We ran r2SCAN+rVV10 with HSE06 band edges on F-43m SiC(110) on P-3m1 CaZn2As2(10-11) and found that its Ev(SiC) - Ev(CaZn2As2) is -1.14 eV and its Ec(SiC) - Ec(CaZn2As2) is -0.132 eV. When PtP2(100) on top of SrTiO3(100) is calculated with r2SCAN+rVV10 with HSE06 band edges, the Ev(PtP2) - Ev(SrTiO3) is 2.47 eV and the Ec(PtP2) - Ec(SrTiO3) is 0.888 eV. We ran r2SCAN+rVV10 on I41/amd Mo2N(101) on P-4m2 CdZnTe2(100) [zincblende (110)] (remark: this method failed a lab check: work of separation) and found that its interface separation energy is 2.37 J/m^2. We ran HSE06 with r2SCAN's spin-orbit shift on monolayer PtSeS stacked on monolayer HfSeS and found that its calculated Eg(HfSeS) is 1.41 eV and its calculated Eg(PtSeS) is 2.11 eV. We ran r2SCAN+rVV10 with HSE06 band edges on Fm-3m Ag(111) on I4/mmm Sr4As2O(101), fit 3 (remark: this method failed a lab check: a barrier's change between two metals on one substrate) and found that its ΦBn is 0.814 eV and its ΦBp is 0.934 eV. We ran r2SCAN+rVV10 on Ir(001) on top of β-gallia-type Ga2O3(010) and found that its film–substrate separation is 1.53 angstrom. We ran r2SCAN+rVV10 with HSE06 band edges on P41212 Ti5Si4(100) on C2/c Y2SiO5(10-1) (remark: this method failed a lab check: a barrier's change between two metals on one substrate) and found that its ΦBn is 2.06 eV and its ΦBp is 4.50 eV. We ran r2SCAN+rVV10 with HSE06 band edges on a Pt(100) contact to PrSF(001), fit 2 (remark: this method failed a lab check: a barrier's change between two metals on one substrate; 4f levels left out) and found that its ΦBn is 0.0851 eV and its ΦBp is 1.99 eV.